Relaxed structures from a DFT study of Na on Zn's site at the perfect basal screw dislocation in ZnO (P63mc)

They can include metastable forms and reference structures, such as a clean host or a free molecule. Learned potentials proposed many of the starting structures, and made any amorphous part.

The defect in the dipole's cell (NaO288Zn287, charge -1), relaxed in r2SCAN:
576
Lattice="16.8602 -15.5683 1.6174 16.7856 15.5684 -1.618 0 0 12.941" pbc="T T T"
O 23.566 7.458 -0.67
Zn 10.481 8.088 -0.657
O 12.346 7.463 -0.471
Zn 21.711 8.097 -0.476
O 21.712 10.078 -0.465
Zn 12.352 10.673 -0.481
O 21.702 4.893 -0.382
Zn 12.356 5.491 -0.4
O 17.957 7.486 -0.384
Zn 16.087 8.105 -0.381
O 16.09 10.077 -0.386
Zn 17.956 10.704 -0.378
O 16.097 4.878 -0.305
Zn 17.962 5.512 -0.297
O 17.958 12.678 -0.3
Zn 16.083 13.3 -0.294
O 12.337 2.267 -0.187
Zn 21.691 2.918 -0.215
O 17.956 2.291 -0.136
Zn 16.09 2.907 -0.129
O 16.132 -0.305 0.124
O 21.686 -0.308 0.127
Zn 18 0.322 0.112
Zn 12.385 0.306 0.194
Zn 23.542 0.339 0.248
O 3.938 2.284 0.212
Zn 30.1 2.895 0.222
Zn 16.135 -2.278 0.291
O 12.389 -2.915 0.381
Zn 21.752 -2.273 0.366
O 10.541 -0.316 0.413
O 26.307 2.24 0.426
Zn 7.715 2.854 0.461
Zn 23.622 -4.881 0.63
O 23.595 -2.921 0.551
Zn 10.531 -2.282 0.584
O 7.716 4.83 0.586
Zn 26.362 5.468 0.633
O 10.531 -5.506 0.682
O 27.344 -5.507 0.934
Zn 24.511 8.085 0.949
Zn 6.79 -4.865 0.972
O 6.785 -2.884 1.012
Zn 27.358 -2.29 1.007
O 27.437 -0.382 1.021
O 24.525 4.838 1.039
Zn 9.55 5.467 1.002
O 9.546 7.442 0.96
O 20.762 7.488 1.14
Zn 13.286 8.085 1.149
O 13.294 10.052 1.136
O 29.226 -2.936 1.241
Zn 4.922 -2.278 1.226
Zn 24.534 2.842 1.168
O 13.297 4.867 1.218
Zn 20.768 5.512 1.239
O 15.156 7.471 1.236
Zn 18.896 8.107 1.235
O 18.898 10.083 1.238
Zn 15.149 10.704 1.233
Zn 20.768 10.696 1.154
Zn 6.785 0.342 1.292
O 9.488 2.231 1.252
O 18.9 4.89 1.318
Zn 15.162 5.499 1.314
O 15.154 12.675 1.323
Zn 18.895 13.296 1.319
O 4.941 -0.303 1.437
Zn 29.173 0.308 1.431
O 20.756 2.289 1.411
Zn 13.284 2.9 1.433
O 32.972 -0.297 1.501
Zn 1.187 0.325 1.502
O 15.149 2.282 1.488
Zn 18.899 2.915 1.482
O 18.934 -0.298 1.733
Zn 15.194 0.313 1.742
O 15.193 -13.272 1.763
Zn 18.939 -12.651 1.761
O 13.333 -0.317 1.815
O 24.409 -0.337 1.846
Zn 20.808 0.329 1.768
O 29.147 2.279 1.837
Zn 4.882 2.912 1.832
O 18.954 -10.678 1.923
Zn 15.206 -10.069 1.931
O 15.198 -2.902 1.911
Zn 18.948 -2.27 1.906
O 13.347 -10.696 2.033
Zn 20.82 -10.059 2.004
O 15.206 -8.09 2.003
Zn 18.953 -7.46 2.005
O 18.954 -5.486 1.996
Zn 15.205 -4.877 2.003
O 20.811 -2.892 1.994
Zn 13.328 -2.289 1.997
Zn 9.551 0.318 2.021
O 20.818 -8.087 2.1
Zn 13.335 -7.479 2.091
O 13.34 -5.502 2.101
Zn 20.826 -4.866 2.075
O 6.711 2.242 2.053
Zn 27.286 2.904 2.066
O 9.573 -2.903 2.204
Zn 24.553 -2.243 2.162
O 27.338 4.893 2.239
Zn 6.767 5.473 2.207
O 9.576 -8.112 2.279
Zn 24.558 -7.477 2.29
O 24.562 -5.503 2.255
Zn 9.588 -4.884 2.3
O 7.73 -5.499 2.587
Zn 26.411 -4.841 2.554
O 26.394 -2.871 2.65
Zn 7.742 -2.263 2.637
O 10.504 4.842 2.62
O 23.567 7.463 2.562
Zn 10.482 8.089 2.574
Zn 23.581 5.475 2.653
O 3.978 -2.894 2.841
O 23.547 2.268 2.82
Zn 12.356 5.49 2.836
O 12.346 7.461 2.767
Zn 21.713 8.097 2.759
O 16.091 10.078 2.849
O 21.712 10.079 2.77
Zn 12.35 10.687 2.751
Zn 30.135 -2.265 2.858
O 7.794 -0.288 2.867
Na 26.34 0.314 2.865
Zn 10.482 2.883 2.87
O 16.098 4.879 2.931
O 21.706 4.891 2.853
Zn 17.964 5.511 2.936
O 17.958 7.485 2.851
Zn 16.088 8.105 2.853
Zn 17.957 10.704 2.857
O 17.957 12.678 2.935
Zn 16.084 13.302 2.942
O 30.16 -0.297 3.046
O 12.336 2.266 3.048
Zn 21.714 2.913 3.025
O 2.132 -0.299 3.116
Zn 3.994 0.332 3.061
Zn 32.014 0.325 3.115
O 17.957 2.292 3.1
Zn 16.091 2.908 3.106
O 18.002 -13.276 3.377
Zn 16.134 -12.653 3.378
O 16.136 -0.304 3.361
O 21.725 -0.291 3.406
Zn 12.384 0.305 3.428
Zn 18.005 0.324 3.351
O 3.937 2.283 3.446
Zn 30.104 2.908 3.443
O 16.151 -10.679 3.549
Zn 18.015 -10.055 3.539
O 18.007 -2.891 3.527
Zn 16.137 -2.277 3.526
Zn 23.596 0.338 3.477
O 21.759 -10.685 3.62
Zn 12.403 -10.07 3.648
O 18.015 -8.081 3.623
Zn 16.144 -7.467 3.619
O 16.148 -5.491 3.621
Zn 18.017 -4.865 3.612
O 12.388 -2.918 3.615
Zn 21.761 -2.261 3.606
O 10.54 -0.318 3.648
O 12.397 -8.089 3.71
Zn 21.765 -7.466 3.714
O 21.764 -5.492 3.693
Zn 12.39 -4.896 3.718
O 26.338 2.472 3.726
Zn 7.714 2.856 3.696
O 23.615 -2.88 3.815
Zn 10.531 -2.284 3.818
O 7.716 4.832 3.82
O 23.619 -8.119 3.906
Zn 10.521 -7.505 3.906
O 10.529 -5.515 3.918
Zn 23.628 -4.85 3.871
Zn 26.372 5.431 3.877
O 27.349 -5.508 4.163
Zn 6.792 -4.87 4.208
O 6.785 -2.887 4.247
Zn 9.55 5.47 4.236
O 9.546 7.445 4.193
Zn 24.518 8.07 4.185
Zn 27.363 -2.232 4.282
O 24.511 4.89 4.287
Zn 24.555 2.887 4.419
O 20.763 7.489 4.375
Zn 13.284 8.094 4.383
O 13.29 10.063 4.371
Zn 20.768 10.697 4.388
O 29.223 -2.922 4.474
Zn 4.923 -2.28 4.461
Zn 6.784 0.342 4.525
O 9.487 2.231 4.487
O 13.298 4.866 4.453
Zn 15.161 5.502 4.548
Zn 20.773 5.511 4.471
O 15.154 7.475 4.47
Zn 18.896 8.106 4.469
O 18.898 10.083 4.473
Zn 15.149 10.703 4.468
O 20.754 2.301 4.647
O 18.901 4.895 4.554
O 15.155 12.673 4.559
Zn 18.895 13.297 4.555
O 4.94 -0.304 4.671
O 27.485 -0.348 4.659
O 32.968 -0.295 4.731
Zn 1.186 0.326 4.734
Zn 29.254 0.333 4.71
O 15.148 2.282 4.722
Zn 13.283 2.9 4.667
Zn 18.897 2.922 4.715
O 15.195 -13.273 4.994
Zn 18.939 -12.649 4.993
O 13.332 -0.318 5.049
O 18.942 -0.294 4.973
Zn 15.192 0.312 4.975
Zn 20.808 0.348 5.015
O 15.198 -2.901 5.145
Zn 18.95 -2.267 5.141
O 29.206 2.302 5.089
Zn 4.88 2.913 5.066
O 18.955 -10.676 5.157
Zn 15.209 -10.064 5.166
Zn 20.821 -10.054 5.237
O 15.209 -8.086 5.238
Zn 18.954 -7.459 5.239
O 18.957 -5.484 5.23
Zn 15.206 -4.876 5.237
O 20.813 -2.888 5.229
Zn 13.327 -2.291 5.231
O 24.626 -0.253 5.156
O 13.348 -10.684 5.268
O 20.82 -8.082 5.333
Zn 13.338 -7.474 5.327
O 13.341 -5.497 5.337
Zn 20.828 -4.862 5.309
Zn 9.55 0.318 5.255
O 6.71 2.242 5.287
Zn 27.351 2.935 5.307
O 9.572 -2.906 5.438
Zn 24.584 -2.221 5.412
Zn 6.767 5.473 5.441
O 9.582 -8.127 5.52
Zn 24.555 -7.479 5.523
O 24.557 -5.506 5.489
Zn 9.587 -4.887 5.532
O 27.348 4.912 5.521
O 7.731 -5.507 5.823
Zn 26.411 -4.867 5.784
O 23.566 7.476 5.809
Zn 10.483 8.087 5.81
O 26.388 -2.907 5.884
Zn 7.742 -2.264 5.871
O 10.504 4.844 5.854
Zn 23.576 5.491 5.901
O 12.347 7.462 6.001
Zn 21.708 8.102 5.994
O 21.711 10.083 6.005
Zn 12.346 10.699 5.985
O 3.978 -2.893 6.076
Zn 30.14 -2.259 6.09
O 7.793 -0.288 6.101
Zn 26.408 0.365 6.092
O 23.536 2.278 6.052
Zn 10.481 2.884 6.104
O 21.704 4.902 6.096
Zn 12.357 5.491 6.07
O 17.957 7.488 6.086
Zn 16.087 8.106 6.088
O 16.091 10.079 6.085
Zn 17.958 10.704 6.092
O 16.097 4.882 6.166
Zn 17.963 5.513 6.17
O 17.959 12.678 6.171
Zn 16.084 13.3 6.179
O 30.209 -0.301 6.331
Zn 3.993 0.331 6.296
O 12.335 2.265 6.282
O 17.954 2.294 6.332
Zn 16.088 2.911 6.34
Zn 21.706 2.927 6.26
O 2.13 -0.298 6.35
Zn 32.05 0.329 6.367
O 18.004 -13.275 6.61
Zn 16.135 -12.652 6.609
O 16.134 -0.304 6.595
O 21.764 -0.288 6.631
Zn 18 0.327 6.583
Zn 12.382 0.304 6.661
Zn 23.619 0.361 6.735
O 3.937 2.282 6.68
Zn 30.14 2.916 6.701
O 16.153 -10.678 6.784
Zn 18.017 -10.055 6.774
Zn 18.017 -4.865 6.846
O 18.006 -2.89 6.76
Zn 16.136 -2.277 6.761
Zn 21.761 -2.261 6.84
O 21.758 -10.684 6.854
Zn 12.416 -10.062 6.89
O 12.401 -8.083 6.948
O 18.016 -8.081 6.857
Zn 16.145 -7.465 6.855
Zn 21.766 -7.463 6.949
O 16.148 -5.489 6.856
O 21.767 -5.487 6.928
O 12.388 -2.918 6.851
O 10.538 -0.318 6.882
O 26.322 2.258 6.905
Zn 7.714 2.853 6.93
Zn 12.392 -4.895 6.954
O 23.619 -2.867 7.042
O 23.618 -8.119 7.142
Zn 10.524 -7.499 7.133
Zn 23.631 -4.841 7.102
Zn 10.53 -2.284 7.052
O 7.716 4.829 7.054
Zn 26.368 5.49 7.122
O 10.53 -5.511 7.153
O 27.351 -5.511 7.4
Zn 6.792 -4.87 7.439
O 9.544 7.443 7.428
Zn 24.51 8.095 7.425
O 6.786 -2.886 7.481
Zn 27.349 -2.242 7.487
O 24.532 4.859 7.52
Zn 9.549 5.468 7.471
Zn 24.545 2.874 7.644
O 20.761 7.495 7.612
Zn 13.283 8.099 7.616
O 13.288 10.069 7.602
Zn 20.769 10.698 7.625
O 29.206 -2.902 7.707
Zn 4.923 -2.28 7.696
O 27.372 -0.295 7.732
O 9.488 2.231 7.721
O 13.297 4.866 7.687
Zn 20.764 5.519 7.71
O 15.152 7.478 7.705
Zn 18.894 8.109 7.705
O 18.898 10.085 7.709
Zn 15.149 10.702 7.703
Zn 6.785 0.341 7.76
O 18.898 4.896 7.79
Zn 15.158 5.505 7.782
O 15.149 12.673 7.794
Zn 18.897 13.296 7.79
O 4.941 -0.304 7.905
Zn 29.211 0.32 7.924
O 20.749 2.297 7.876
Zn 13.281 2.9 7.901
Zn 18.892 2.922 7.949
O 32.982 -0.3 7.987
Zn 1.195 0.325 7.977
O 15.146 2.282 7.956
O 15.222 -13.27 8.24
Zn 18.938 -12.65 8.229
O 18.945 -0.295 8.2
Zn 15.187 0.313 8.207
Zn 20.812 0.343 8.234
O 13.328 -0.317 8.283
O 29.175 2.288 8.308
Zn 4.88 2.911 8.3
O 18.954 -10.677 8.392
Zn 15.22 -10.061 8.405
O 15.197 -2.902 8.379
Zn 18.947 -2.268 8.376
O 24.607 -0.263 8.413
O 13.359 -10.679 8.513
Zn 20.82 -10.056 8.471
O 15.21 -8.084 8.475
Zn 18.954 -7.46 8.474
O 18.956 -5.485 8.464
Zn 15.206 -4.877 8.472
Zn 20.827 -4.863 8.544
O 20.811 -2.888 8.458
Zn 13.327 -2.289 8.465
Zn 9.551 0.318 8.49
O 6.711 2.242 8.523
Zn 27.32 2.899 8.512
O 20.819 -8.083 8.566
Zn 13.338 -7.476 8.569
O 13.34 -5.499 8.576
O 24.557 -5.5 8.721
O 9.573 -2.901 8.674
Zn 24.573 -2.234 8.657
O 27.333 4.866 8.733
Zn 6.766 5.468 8.674
O 9.578 -8.095 8.762
Zn 24.555 -7.475 8.757
Zn 9.589 -4.882 8.767
Zn 26.412 -4.86 9.016
O 23.567 7.466 9.04
Zn 10.483 8.083 9.043
O 7.73 -5.491 9.061
O 26.394 -2.894 9.102
Zn 7.742 -2.264 9.106
O 10.504 4.843 9.089
Zn 23.577 5.482 9.13
O 12.348 7.461 9.232
Zn 21.71 8.101 9.231
O 21.712 10.081 9.242
Zn 12.345 10.695 9.223
O 3.98 -2.893 9.312
Zn 30.135 -2.266 9.33
O 7.794 -0.288 9.337
Zn 26.356 0.346 9.313
O 23.527 2.268 9.277
Zn 10.481 2.883 9.34
O 21.705 4.899 9.327
Zn 12.357 5.49 9.304
O 17.956 7.488 9.322
Zn 16.086 8.105 9.324
O 16.091 10.078 9.319
Zn 17.957 10.704 9.328
O 16.094 4.882 9.4
Zn 17.959 5.514 9.406
O 17.958 12.678 9.405
Zn 16.084 13.3 9.413
O 30.163 -0.302 9.541
Zn 3.999 0.331 9.533
O 12.336 2.267 9.519
Zn 21.697 2.924 9.491
O 2.139 -0.3 9.59
Zn 32.016 0.32 9.598
O 17.95 2.294 9.565
Zn 16.084 2.911 9.574
O 16.127 -0.306 9.826
Zn 17.991 0.325 9.807
O 18.013 -13.276 9.851
Zn 16.147 -12.652 9.861
O 21.746 -0.294 9.859
Zn 12.383 0.306 9.898
O 3.941 2.283 9.918
Zn 30.113 2.9 9.932
O 16.156 -10.679 10.025
Zn 18.02 -10.056 10.011
O 18.002 -2.894 9.992
Zn 16.133 -2.279 9.996
Zn 23.592 0.358 9.986
O 21.757 -10.686 10.088
Zn 12.402 -10.075 10.125
O 18.016 -8.081 10.093
Zn 16.146 -7.467 10.094
O 16.146 -5.491 10.092
Zn 18.016 -4.868 10.081
O 12.39 -2.914 10.087
Zn 21.752 -2.267 10.078
O 10.54 -0.315 10.118
O 26.305 2.257 10.116
O 12.393 -8.095 10.185
Zn 21.764 -7.469 10.183
O 21.763 -5.494 10.162
Zn 12.395 -4.889 10.191
Zn 7.714 2.855 10.166
Zn 23.626 -4.852 10.34
O 23.61 -2.878 10.275
Zn 10.531 -2.282 10.288
O 7.715 4.832 10.29
Zn 26.369 5.469 10.347
O 23.617 -8.124 10.372
Zn 10.527 -7.483 10.378
O 10.531 -5.502 10.391
O 27.35 -5.514 10.63
Zn 6.79 -4.863 10.679
O 6.785 -2.882 10.719
Zn 27.344 -2.26 10.731
O 24.527 4.852 10.748
Zn 9.551 5.467 10.707
O 9.548 7.443 10.665
Zn 24.513 8.085 10.659
O 20.761 7.491 10.846
O 13.29 10.058 10.833
O 29.205 -2.907 10.947
Zn 4.922 -2.278 10.932
O 27.354 -0.306 10.884
Zn 24.532 2.867 10.875
O 13.297 4.867 10.923
Zn 20.765 5.515 10.944
O 15.154 7.474 10.942
Zn 13.284 8.089 10.85
Zn 18.894 8.108 10.941
O 18.898 10.084 10.945
Zn 15.148 10.7 10.939
Zn 20.767 10.697 10.861
Zn 6.787 0.342 10.996
O 9.488 2.232 10.957
O 18.896 4.895 11.023
Zn 15.16 5.501 11.02
O 15.154 12.67 11.027
Zn 18.895 13.297 11.025
O 4.943 -0.303 11.144
O 20.741 2.298 11.106
Zn 13.283 2.9 11.138
O 32.977 -0.298 11.206
Zn 1.191 0.325 11.206
Zn 29.184 0.303 11.169
O 15.149 2.282 11.193
Zn 18.884 2.923 11.183
O 18.918 -0.301 11.427
Zn 15.193 0.313 11.445
O 15.199 -13.276 11.471
Zn 18.943 -12.65 11.469
O 13.332 -0.315 11.52
Zn 20.777 0.342 11.452
O 29.156 2.276 11.541
Zn 4.883 2.912 11.538
O 18.956 -10.678 11.63
Zn 15.207 -10.067 11.639
O 15.198 -2.903 11.616
Zn 18.942 -2.272 11.61
O 24.599 -0.276 11.627
O 13.346 -10.693 11.744
Zn 20.822 -10.059 11.707
O 15.206 -8.089 11.71
Zn 18.953 -7.463 11.711
O 18.951 -5.489 11.7
Zn 15.205 -4.878 11.709
O 20.802 -2.9 11.69
Zn 13.328 -2.286 11.702
Zn 9.553 0.319 11.727
O 20.819 -8.087 11.801
Zn 13.335 -7.481 11.803
O 13.34 -5.504 11.81
Zn 20.823 -4.872 11.78
O 6.712 2.243 11.759
Zn 27.296 2.876 11.755
O 9.572 -2.899 11.911
Zn 24.561 -2.247 11.896
Zn 6.768 5.47 11.914
O 9.58 -8.114 11.991
Zn 24.554 -7.494 11.989
O 24.553 -5.523 11.951
Zn 9.586 -4.877 12.005
O 27.325 4.851 11.959
O 7.731 -5.499 12.295
Zn 26.404 -4.883 12.25
O 26.378 -2.922 12.324
Zn 7.742 -2.259 12.343
O 10.504 4.842 12.325
Zn 23.577 5.472 12.365
O 3.978 -2.893 12.547
Zn 26.343 0.303 12.539
O 23.519 2.261 12.501
Zn 30.138 -2.265 12.572
O 7.795 -0.285 12.574
Zn 10.482 2.883 12.576
O 2.133 -0.299 12.823
O 30.19 -0.303 12.751
Zn 3.994 0.332 12.768
Zn 32.029 0.326 12.824
O 18.004 -13.276 13.084
Zn 16.136 -12.654 13.088
Zn 18.016 -10.057 13.246
O 18.004 -2.893 13.232
O 16.152 -10.681 13.256
O 21.759 -10.684 13.326
O 18.015 -8.082 13.33
Zn 16.144 -7.469 13.327
O 16.146 -5.493 13.328
Zn 18.016 -4.868 13.318
Zn 12.393 -10.084 13.36
O 12.391 -8.103 13.418
Zn 21.762 -7.478 13.421
O 21.753 -5.505 13.399
Zn 12.394 -4.89 13.424
O 23.619 -8.121 13.615
Zn 10.525 -7.489 13.609
